Within HISS, interstitial H near the interface of amorphous SiO2 on β-Ga2O3(-201) (1.6 Å into the amorphous SiO2 from interface 2, bonded to 1 O at charge +1, bonded to 1 Ga at charge -1) (remark: one site in one model; a metastable level in HSE06; the H stays a proton, with its electrons on the stack's own atoms; the same calculation in HSE06 missed its lab check) is found to have a (0/-1) charge-state transition level above the valence-band edge of β-Ga$_{2}$O$_{3}$ of 2.59 eV.

Within HISS, W on Ga's site near the interface of amorphous Al2O3 on β-Ga2O3(-201) (2.3 Å into the β-Ga2O3 from interface 1) (remark: one site in one model) is found to have a (+3/+2) charge-state transition level above the valence-band edge of β-Ga$_{2}$O$_{3}$ of 2.92 eV, a (+2/+1) charge-state transition level above the valence-band edge of β-Ga$_{2}$O$_{3}$ of 3.80 eV and a (+1/0) charge-state transition level above the valence-band edge of β-Ga$_{2}$O$_{3}$ of 4.65 eV.